First-principles data

* sapphire (Al₂O₃), C(Al)-Cl(O) pair, charge +1, spin 1/2, about C1 symmetry, nucleus: Al with 6 O at 1.83 to 1.97 Å, 2.71 Å from the atom with the most spin: r²SCAN on HSE06 geometries ²⁷Al C_Q 2.04 MHz, local spin population from Voronoi analysis 0.010 electrons
* w-AlN, Ca(Al)-Zn(Al) pair, charge +1, spin 3/2, about Cs symmetry, nucleus: Al with 4 N at 1.86 to 1.90 Å, 1.9 Å from the atom with the most spin, mean of 2 alike, the lower in isotropic coupling's size of 2 such: HSE06 (remark: a state with opposed spins is lower; the ground state is unsure) ²⁷Al C_Q 6.60 MHz, electric field gradient asymmetry parameter 0.56, local spin population from Voronoi analysis -0.004 electrons, PAW-sphere s spin population of the atom -0.003 electrons, p-orbital spin population in the atom's PAW sphere -0.006 electrons, N_d↑ − N_d↓ in the atom's PAW sphere 0.004 electrons